Simulation summary

compound & symmetry & theory & theoretical density [g/cm³] & average nearest-neighbor distance ⟨d$_{NN}$⟩ [angstrom] & a-axis lattice constant [angstrom] & b lattice parameter [angstrom] & lattice constant c [angstrom] & average distance from the Zn site to its 12 nearest neighbors [angstrom] \\
\hline
SnZnAgSc & Pmmm & r2SCAN & 7.297 & 2.960 & 4.166 & 4.207 & 4.375 & 3.005 \\